Neutral B_Fe in calcite-type ferric borate (periodic cell with 40 atoms) was studied in PBEsol, where its mean outward relaxation of the nearest neighbours around the defect equals -0.072 Å and its maximum atomic displacement in the host lattice equals 0.334 Å. Within r²SCAN, neutral V_Ge in hexagonal Ge3Si3N8 (P-6, no. 174) (periodic cell with 28 atoms) is found to have a mean outward relaxation of the nearest neighbours around the defect of 0.059 Å and a maximum atomic displacement in the host lattice of 0.224 Å. Within PBEsol, neutral V_N (site 4 of 6) in trigonal AlGa2In3N6 (P3m1, no. 156) (periodic cell with 36 atoms) is found to have a mean outward relaxation of the nearest neighbours around the defect of 0.057 Å and a maximum atomic displacement in the host lattice of 0.367 Å. Within rVV10, neutral V_Se in orthorhombic germanium monoselenide (Pnma, no. 62) (32-atom supercell at +2% (100) epitaxial strain) is found to have a mean outward relaxation of the nearest neighbours around the defect of -0.444 Å and a maximum atomic displacement in the host lattice of 0.469 Å. Within PBEsol, a neutral La vacancy in LaCrAsS (P4/nmm) (32-atom cell) is found to have a mean outward relaxation of the nearest neighbours around the defect of -0.148 Å and a maximum atomic displacement in the host lattice of 0.153 Å. Within PBE, neutral V_Si in tetragonal NiTiSi2 (P4/mmm, no. 123) (periodic cell with 32 atoms) is found to have a mean outward relaxation of the nearest neighbours around the defect of -0.029 Å and a maximum atomic displacement in the host lattice of 0.210 Å. Within r²SCAN, neutral V_S (site 2 of 2) in rhombohedral Mg2SSe (R3m, no. 160) (periodic cell with 32 atoms) is found to have a mean outward relaxation of the nearest neighbours around the defect of -0.138 Å and a maximum atomic displacement in the host lattice of 0.263 Å. Within r²SCAN, a neutral Nb-on-Ta antisite (site 5 of 5) in Ta5NbN6 (Pm) (24-atom cell) is found to have a mean outward relaxation of the nearest neighbours around the defect of 0.014 Å and a maximum atomic displacement in the host lattice of 0.018 Å. Within PBE, neutral V_Nb in rhombohedral Nb2Ta3C5 (R-3m, no. 166) (periodic cell with 40 atoms) is found to have a mean outward relaxation of the nearest neighbours around the defect of 0.030 Å and a maximum atomic displacement in the host lattice of 0.085 Å. Within PBE, neutral V_Ga in rhombohedral GaSc4N5 (R-3m, no. 166) (periodic cell with 40 atoms) is found to have a mean outward relaxation of the nearest neighbours around the defect of 0.106 Å and a maximum atomic displacement in the host lattice of 0.106 Å. Within r²SCAN, neutral V_C in rhombohedral NbTaC2 (R-3m, no. 166) (periodic cell with 28 atoms) is found to have a mean outward relaxation of the nearest neighbours around the defect of 0.104 Å and a maximum atomic displacement in the host lattice of 0.109 Å. Neutral V_O (site 3 of 8) in monoclinic SnGeSi6O16 (C2, no. 5) (periodic cell with 24 atoms) was studied in r²SCAN, where its mean outward relaxation of the nearest neighbours around the defect equals -0.275 Å and its maximum atomic displacement in the host lattice equals 0.919 Å. Within PBEsol, neutral V_P in rhombohedral Al2PAs (R3m, no. 160) (biaxial ε∥ = -1% in (0001) ({111} in cubic indices), 28 atoms/cell) is found to have a mean outward relaxation of the nearest neighbours around the defect of -0.227 Å and a maximum atomic displacement in the host lattice of 0.580 Å. Within PBEsol, neutral Te_Ge in α-germanium monotelluride (R3m, no. 160) (32-atom supercell at +1.6% (0001) epitaxial strain) is found to have a mean outward relaxation of the nearest neighbours around the defect of 0.114 Å and a maximum atomic displacement in the host lattice of 0.187 Å. Within PBEsol, neutral V_Zn (site 3 of 3) in monoclinic Zn3HgS4 (Pm, no. 6) (biaxial ε∥ = +2% in (010) ∥ {11-20}_hex of the parent lattice, cell size 32 atoms) is found to have a mean outward relaxation of the nearest neighbours around the defect of -0.013 Å and a maximum atomic displacement in the host lattice of 0.165 Å. Neutral V_P in CuAu-ordered Ga2PAs (periodic cell with 32 atoms) was studied in PBEsol, where its mean outward relaxation of the nearest neighbours around the defect equals -0.210 Å and its maximum atomic displacement in the host lattice equals 0.232 Å. Neutral V_Al in trigonal AlGaInAs3 (P3m1, no. 156) (periodic cell with 24 atoms) was studied in r²SCAN, where its mean outward relaxation of the nearest neighbours around the defect equals -0.111 Å and its maximum atomic displacement in the host lattice equals 0.210 Å. Neutral V_As (site 2 of 3) in monoclinic Be2Si2As3P (Pm, no. 6) (periodic cell with 32 atoms) was studied in PBEsol, where its mean outward relaxation of the nearest neighbours around the defect equals 0.046 Å and its maximum atomic displacement in the host lattice equals 0.433 Å. Within PBEsol, neutral Sn_Si (site 3 of 3) in trigonal SnSiC2 (P3m1, no. 156) (periodic cell with 36 atoms) is found to have a mean outward relaxation of the nearest neighbours around the defect of 0.200 Å and a maximum atomic displacement in the host lattice of 0.210 Å. Within PBE, neutral W_Mo in tetragonal MoWO6 (P4mm, no. 99) (periodic cell with 32 atoms) is found to have a mean outward relaxation of the nearest neighbours around the defect of 0.006 Å and a maximum atomic displacement in the host lattice of 0.014 Å. Within r²SCAN, neutral V_Cl (site 1 of 3) in monoclinic Na4KCl5 (C2/m, no. 12) (periodic cell with 30 atoms) is found to have a mean outward relaxation of the nearest neighbours around the defect of -0.005 Å and a maximum atomic displacement in the host lattice of 0.020 Å. Neutral V_Ge in cubic germanium(IV) nitride (I-43d, no. 220) (periodic cell with 28 atoms) was studied in PBEsol, where its mean outward relaxation of the nearest neighbours around the defect equals 0.011 Å and its maximum atomic displacement in the host lattice equals 0.102 Å. Within r²SCAN, neutral V_Si (site 2 of 5) in 15R-silicon carbide (R3m, no. 160) (periodic cell with 70 atoms) is found to have a mean outward relaxation of the nearest neighbours around the defect of 0.172 Å and a maximum atomic displacement in the host lattice of 0.173 Å. Within PBEsol, neutral V_P (4-fold site) in monoclinic copper diphosphide (P2_1/c, no. 14) (periodic cell with 24 atoms) is found to have a mean outward relaxation of the nearest neighbours around the defect of -0.020 Å and a maximum atomic displacement in the host lattice of 0.552 Å. Within PBE+D3(BJ), neutral V_O (next to 3 Nb) in hexagonal WNbO4 (P-6m2, no. 187) (periodic cell with 24 atoms) is found to have a mean outward relaxation of the nearest neighbours around the defect of 0.002 Å and a maximum atomic displacement in the host lattice of 0.054 Å. Within rev-vdW-DF2, neutral V_Te (next to 6 Sb) in rhombohedral GeSb2Se2Te2 (R3m, no. 160) (periodic cell with 28 atoms) is found to have a mean outward relaxation of the nearest neighbours around the defect of -0.153 Å and a maximum atomic displacement in the host lattice of 0.301 Å. Neutral Nb_Ta in orthorhombic NbTaP2 (Imm2, no. 44) (periodic cell with 32 atoms) was studied in r²SCAN, where its mean outward relaxation of the nearest neighbours around the defect equals 0.004 Å and its maximum atomic displacement in the host lattice equals 0.004 Å. Within PBEsol, a neutral Zr vacancy in Zr2InC MAX phase (P63/mmc) (32-atom cell) is found to have a mean outward relaxation of the nearest neighbours around the defect of 0.125 Å and a maximum atomic displacement in the host lattice of 0.126 Å. A neutral C vacancy (site 3 of 4) in Si5C4Ge (Cm) (30-atom cell) was studied in PBE, where its mean outward relaxation of the nearest neighbours around the defect equals -0.144 Å and its maximum atomic displacement in the host lattice equals 0.581 Å. Within PBEsol, a neutral Sn-on-Si antisite (next to 4 Sn) in SnGeSi (P3m1) (24-atom cell) is found to have a mean outward relaxation of the nearest neighbours around the defect of 0.140 Å and a maximum atomic displacement in the host lattice of 0.199 Å. Within LDA, neutral V_O (3-fold site) in rhombohedral Pt3Ca2O8 (R-3m, no. 166) (periodic cell with 26 atoms) is found to have a mean outward relaxation of the nearest neighbours around the defect of -0.067 Å and a maximum atomic displacement in the host lattice of 0.070 Å. Within PBEsol, neutral Mg_Zn in trigonal ZnMgO2 (P3m1, no. 156) (periodic cell with 36 atoms) is found to have a mean outward relaxation of the nearest neighbours around the defect of -0.005 Å and a maximum atomic displacement in the host lattice of 0.028 Å.